LAK on r²SCAN geometries run on amorphous InGaZnO4 of low density (4.75 g/cm³), O atom (neighbours Zn at 1.96 Å (which has 3 O), Zn at 2.03 Å (4 O), In at 2.18 Å (6 O), In at 2.37 Å (4 O); 3.49 Å from the defect) at an O vacancy (charge +1; the missing O was bonded to 3 In; nearest metals In at 2.0 Å, In at 2.3 Å, In at 2.4 Å, Ga at 3.3 Å and Ga at 3.7 Å) (remark: a learned potential made the glass; this form is never the stable one in HSE06) finished: s-orbital spin population in the atom's PAW sphere = 0.007 electrons, p-orbital spin population in the atom's PAW sphere = 0.073 electrons